MoSSe homobilayer with atomic sequence S-Mo-Se-Se-Mo-S from the bottom, stacked midway between AbA BcB and AbA CaC, under 1 GPa of vertical compressive stress, atomic planes lettered upward, capitals mark anions / optB86b-vdW (remark: not checked against measurements; sensitive to the choice of valence shells) / enthalpy relative to AbA BcB stacking 20.88 meV per unit cell / interlayer distance between facing atomic planes 3.210 Å